Al(SH)S in Pm; r²SCAN+D4; ΔH_f: -0.81 eV/atom